YSc2In3N6 (C2/m), (100) surface, 20.9 Å film by PBE (remark: doubtful: it includes the strain energy of another functional's geometry) => E_surf 0.99 J/m2
gallium aluminum antimonide (Ga2AlSb3) (P3m1, No. 156), (11-20) face, 4.3 Å thin film by PBE (remark: doubtful: it includes the strain energy of another functional's geometry) => E_surf 0.39 J/m2
Pt2Mo-type VNi2(001) surface (Immm, No. 71), 11.3 Å thin film by MEAM (force field) => E_surf 2.44 J/m2
MnP-type PdSi(010) surface, 3.4 Å thin film by SevenNet-l3i5 (machine-learned potential) => E_surf 1.08 J/m2
molybdenum germanide (MoGe) (P6/mmm, No. 191), (10-10) face, 15.6 Å thin film by PET-MAD-S 1.6 (machine-learned potential) => E_surf 2.23 J/m2
titanium chromium aluminum carbide (TiCrAlC) (P-3m1, No. 164), (10-10) face, 10.3 Å thin film by PBEsol (remark: doubtful: it includes the strain energy of another functional's geometry) => E_surf 3.05 J/m2
θ-Al2Cu (I4/mcm), (100) surface, 12.0 Å film by PET-OMAD-S (machine-learned potential) => E_surf 1.47 J/m2
MgBi2TiO6 (R-3), (11-20) surface, 8.5 Å film by SevenNet-0 (machine-learned potential) => E_surf 0.72 J/m2
C54 TiGe2(001) surface, 10.9 Å thin film by vdW-DF-cx (remark: doubtful: it includes the strain energy of another functional's geometry) => E_surf 1.87 J/m2
Sc2OSSe(11-20) surface (P63mc, No. 186), 5.3 Å thin film by LDA (remark: doubtful: it includes the strain energy of another functional's geometry) => E_surf 1.07 J/m2
GeSiCSn (P3m1), (11-20) surface, 7.4 Å film by PBE+D3(BJ) (remark: doubtful: it includes the strain energy of another functional's geometry) => E_surf 1.07 J/m2
hafnium oxide (HfO2) (P42/nmc, No. 137), (101) face, 11.7 Å thin film by PBEsol => E_surf 1.23 J/m2